RPBE//r2SCAN+rVV10 run on low-cristobalite SiO2(101) carrying 4.9 single (Q³) SiOH groups per 100 Å², reaction O-InEt2* + NH3 → O-InEt(NH2)* + C2H6 (co-reactant's ligand exchange; following O-H* + InEt3 → O-InEt2* + C2H6; the grafted In is bonded to one O and one OH of the surface), computational cell spanning 1.63 nm^2 (remark: r2SCAN+rVV10 missed its lab check on barriers; a lower path may exist) finished: activation barrier (from the adsorbed state) = 1.40 eV, transition-state energy (relative to the separated reactants) = 0.78 eV, reverse barrier (from the adsorbed products) = 1.40 eV